Calculated properties

We ran r²SCAN on orthorhombic Y₂Ir (space group Pnma) and found that its interband ε2 (0.5 eV) is 45, its interband ε2 (0.75 eV) is 34, its interband ε2 (1 eV) is 25, its interband ε2 (1.25 eV) is 21, its interband ε2 (1.5 eV) is 21 and its interband ε2 (2 eV) is 16.
We ran r2SCAN+rVV10 on tetragonal Cu₂InGeTe₄ (space group I4̄2m) and found that its interband ε2 (3 eV) is 10 and its interband ε2 (5 eV) is 8.1.
We ran r²SCAN on tetragonal ScMgPt₆ (space group P4/mmm) and found that its interband ε2 (0.5 eV) is 40, its interband ε2 (0.75 eV) is 38, its interband ε2 (1 eV) is 32, its interband ε2 (1.25 eV) is 28, its interband ε2 (1.5 eV) is 26 and its interband ε2 (2 eV) is 21.
When monoclinic Ca₂HfTaN₄ (space group P2/m) is calculated with r²SCAN, the interband ε2 (3 eV) is 4.4 and the interband ε2 (5 eV) is 3.0.
We ran r²SCAN on hexagonal Yb₂Pb (space group P6₃/mmc) and found that its interband ε2 (3 eV) is 11 and its interband ε2 (5 eV) is 7.0.
When Sc5BS4 (space group I4/m) is calculated with r²SCAN, the interband ε2 (3 eV) is 5.7 and the interband ε2 (5 eV) is 6.3.
We ran r²SCAN on monoclinic Mg₂RhGa₃ (space group C2/c) and found that its interband ε2 (0.5 eV) is 53, its interband ε2 (0.75 eV) is 31, its interband ε2 (1 eV) is 28, its interband ε2 (1.25 eV) is 34, its interband ε2 (1.5 eV) is 32 and its interband ε2 (2 eV) is 29.
When Nb4Mn5Al (space group P4/mmm) is calculated with r²SCAN, the interband ε2 (0.5 eV) is 61, the interband ε2 (0.75 eV) is 47, the interband ε2 (1 eV) is 42, the interband ε2 (1.25 eV) is 36, the interband ε2 (1.5 eV) is 35 and the interband ε2 (2 eV) is 32.
We ran r²SCAN on Ti₂CdC MAX phase and found that its interband ε2 (0.5 eV) is 45, its interband ε2 (0.75 eV) is 29, its interband ε2 (1 eV) is 24, its interband ε2 (1.25 eV) is 12, its interband ε2 (1.5 eV) is 16 and its interband ε2 (2 eV) is 13.
We ran r2SCAN+U on trigonal AgNi₃O₂F₆ (space group P3̄m1) and found that its interband ε2 (0.5 eV) is 16, its interband ε2 (0.75 eV) is 11, its interband ε2 (1 eV) is 2.9, its interband ε2 (1.25 eV) is 3.9, its interband ε2 (1.5 eV) is 5.8 and its interband ε2 (2 eV) is 4.2.
When monoclinic Ta₂Se₃ (space group C2/m) is calculated with r2SCAN+rVV10, the interband ε2 (3 eV) is 6.1 and the interband ε2 (5 eV) is 9.5.
We ran r2SCAN+rVV10 on orthorhombic RuI₂Cl (space group Amm2) and found that its interband ε2 (0.5 eV) is 4.1, its interband ε2 (0.75 eV) is 3.3, its interband ε2 (1 eV) is 1.0, its interband ε2 (1.25 eV) is 2.1, its interband ε2 (1.5 eV) is 3.2 and its interband ε2 (2 eV) is 5.1.
When SrSc2Ni3 (space group P4/mmm) is calculated with r²SCAN, the interband ε2 (0.5 eV) is 45, the interband ε2 (0.75 eV) is 33, the interband ε2 (1 eV) is 26, the interband ε2 (1.25 eV) is 23, the interband ε2 (1.5 eV) is 13 and the interband ε2 (2 eV) is 9.7.
When monoclinic zirconium(IV) telluride (space group C2/m) is calculated with r2SCAN+rVV10, the interband ε2 (3 eV) is 8.2 and the interband ε2 (5 eV) is 8.8.
When cubic Ba₂PtAuZn₆ (space group Fm3̄m) is calculated with r²SCAN, the interband ε2 (3 eV) is 15 and the interband ε2 (5 eV) is 5.5.
We ran r²SCAN on YbH2 (space group P63/mmc) and found that its interband ε2 (3 eV) is 2.3 and its interband ε2 (5 eV) is 3.2.